Calculations on a Zn substitutional on Ga (Zn_Ga) in SC16 GaAs (space group Pa-3, cubic) (on 1 of 16 sublattice sites) with DFT-r2SCAN yield a cell length a of 6.949 Å and a change in average atomic volume of -0.574 %.
Calculations on the (0 0 1) facet of orthorhombic TaAsTe (space group Immm, orthorhombic) (6.4 Å thick film) with PET-OMAD-S (machine-learned potential) yield a surface energy per unit area of 1.2 J m-2.
Calculations on the (110) surface of BaMgH4 (space group Cmcm) (3.9 Å film) with PBEsol+D3(BJ) yield an electron affinity of 1.8 eV.
Calculations on a neutral Te vacancy (V_Te) (site 6 of 6) in monoclinic CdZn3STe3 (space group Pm, monoclinic) (supercell size: 32 atoms, reference: pure elements) with DFT-HSE06 (remark: doubtful: it includes the strain energy of another functional's geometry) yield an E_f of 3.4 eV.
With HISS, we obtain for a neutral Fe-on-In antisite in FeIn2O4 (space group I41/amd) (28-atom cell) a net spin magnetization integrated over the cell of 21 μ_B and a largest local spin magnetic moment μ_spin of 4.297 μ_B.
With r2SCAN+D3(BJ)-ATM, we obtain for the (10-10) facet of hexagonal Y2CuAl3 (space group P6_3/mmc, hexagonal) (4.8 Å thick film) an electronic DOS in a window of about ±0.2 eV centered on the Fermi energy of 0.855 states/eV per atom.
Calculations on a Sb substitutional on Ge (Sb_Ge) (site 4 of 6) in monoclinic Ge3Si (space group P2_1/m, monoclinic) (on 1 of 24 sublattice sites) with r2SCAN+SOC yield a substitutional energy of 1.0 eV.
With MACE-MPA-0 (machine-learned potential), we obtain for orthorhombic LaY3Si4 (space group Amm2, orthorhombic) a bulk elastic modulus of 74 GPa.
Calculations on orthorhombic ScIn2Te4 (space group Imma, orthorhombic) with BEEF-vdW yield an electronic DOS in a window of about ±0.4 eV centered on the Fermi energy of 0.420 states/eV per atom.
Calculations on Hf substituting for Ta in TaRuPd2 (space group P4/mmm) (1 in 8) with WC yield an electronic DOS in a window of about ±0.4 eV centered on the Fermi energy of 0.703 states/eV per atom.
Calculations on the (0 0 1) facet of monoclinic MgGaAs (space group C2, monoclinic) (7.5 Å thick film) with HISS+SOC yield an electronic DOS in a window of about ±0.2 eV centered on the Fermi energy of 0.050 states/eV per atom.
Calculations on V2PdAuS4 (space group P-3m1) with SG4 yield an electronic DOS in a window of about ±0.4 eV centered on the Fermi energy of 0.383 states/eV per atom.
Calculations on a neutral Zr-on-Co antisite in Zr4CoCu3 (space group Pmm2) (32-atom cell) with DFT-r2SCAN yield an electronic DOS in a window of about ±0.4 eV centered on the Fermi energy of 0.968 states/eV per atom.
Calculations on the (1 0 0) facet of tetragonal TaSiP (space group P4/nmm, tetragonal) (10.2 Å thick film) with PET-OMat-S (machine-learned potential) yield a surface energy per unit area of 2.0 J m-2.
Calculations on a Te substitutional on S (Te_S) (site 1 of 4) in 6R-TaS2 (space group R3m, rhombohedral) (on 1 of 16 sublattice sites) with BEEF-vdW (remark: doubtful: the cells may differ in a second way, such as a distortion that only some of them made, so their differences needn't come from the stated change) yield a substitutional energy of 1.3 eV.
With MVS, we obtain for the (110) surface of VWCr2 (space group Fm-3m) (6.2 Å film) an electronic DOS in a window of about ±0.2 eV centered on the Fermi energy of 1.147 states/eV per atom.